Simulation summary

Al2O3 on Ga-terminated GaAs(001), Ga dangling bond (backed by two As and one O) (charge +1; 0.9 Å into the GaAs from the interface; nearest its centre are Ga at 0.0 Å, O at 1.8 Å and As at 2.4 Å) in a stack | PBEsol on HSE06 geometries (remark: atoms' shifts narrowly missed their lab check; one small model of the interface) | initial-state Ga 2p binding energy shift due to the defect, for a single atom 0.0 Å from the defect centre 1.15 eV | initial-state O 1s binding energy shift due to the defect, for a single atom 1.8 Å from the defect centre 0.72 eV | defect-induced initial-state As 3d binding-energy shift averaged over 2 atoms 2.4 Å from the defect center 0.55 eV | initial-state Ga 2p binding energy shift due to the defect, for a single atom 3.2 Å from the defect centre 0.40 eV | initial-state Al 2p binding energy shift due to the defect, for a single atom 3.3 Å from the defect centre 0.37 eV | initial-state Ga 2p binding energy shift due to the defect, for a single atom 3.5 Å from the defect centre 0.33 eV
a-Al₂O₃ on a-InGa₃Zn₂O₈, interstitial O (charge 0; 0.9 Å into the amorphous InGa3Zn2O8 from the interface; nearest its centre are O at 0.0 Å, O at 1.5 Å and Al at 1.9 Å) in a stack | PBEsol on HSE06 geometries (remark: atoms' shifts narrowly missed their lab check; one small model of the interface) | initial-state Ga 2p binding energy shift due to the defect, for a single atom 2.8 Å from the defect centre 0.17 eV | initial-state O 1s binding energy shift due to the defect, for a single atom 2.9 Å from the defect centre 0.15 eV | initial-state ΔBE of O 1s induced by the defect, mean of 2 atoms at 3.0 Å from the defect's centre, the 3rd most positive of 3 sorts at that distance -0.08 eV | initial-state O 1s BE shift due to the defect for the atom with the 2nd highest of 3 distinct values 3.0 Å from its center -0.03 eV | defect-induced O 1s core-level binding energy shift (initial-state approximation, single atom at 3.0 Å from the defect centre, highest-valued of 3 groups there) 0.22 eV | initial-state Al 2p binding energy shift due to the defect, for a single atom 3.0 Å from the defect centre 0.04 eV
SiO₂/GaN (polar faces), Ga dangling bond (backed by three N) with added Cl (charge 0; 0.1 Å into the amorphous SiO2 from the interface at the Ga face (0001) of GaN; nearest its centre are Cl at 1.2 Å, Ga at 1.2 Å and N at 2.1 Å) in a stack | PBEsol on HSE06 geometries (remark: atoms' shifts narrowly missed their lab check; one small model of the interface) | initial-state Ga 2p binding energy shift due to the defect, for a single atom 1.2 Å from the defect centre 1.06 eV | initial-state N 1s binding energy shift due to the defect, for a single atom 2.1 Å from the defect centre 0.31 eV | initial-state Ga 2p binding energy shift due to the defect, for a single atom 2.4 Å from the defect centre 0.07 eV | initial-state N 1s binding energy shift due to the defect, for a single atom 2.4 Å from the defect centre 0.20 eV | initial-state Ga 2p binding energy shift due to the defect, for a single atom 2.8 Å from the defect centre 0.11 eV | initial-state O 1s binding energy shift due to the defect, for a single atom 2.9 Å from the defect centre -1.20 eV
Al2O3 on GaN(0001), N vacancy with added F (charge 0; 0.4 Å into the GaN from the interface at the Ga face (0001) of GaN; nearest its centre are F at 0.0 Å, Ga at 1.9 Å and Ga at 2.0 Å) in a stack | PBEsol on HSE06 geometries (remark: atoms' shifts narrowly missed their lab check; one small model of the interface; the glass has partly ordered) | initial-state Ga 2p binding energy shift due to the defect, for a single atom 1.9 Å from the defect centre 0.41 eV | initial-state Ga 2p binding energy shift due to the defect, for a single atom 2.0 Å from the defect centre 0.53 eV | initial-state O 1s binding energy shift due to the defect, for a single atom 2.4 Å from the defect centre -0.10 eV | initial-state O 1s binding energy shift due to the defect, for a single atom 2.5 Å from the defect centre -0.09 eV | initial-state Ga 2p binding energy shift due to the defect, for a single atom 2.5 Å from the defect centre 0.12 eV | initial-state Al 2p binding energy shift due to the defect, for a single atom 2.7 Å from the defect centre 0.04 eV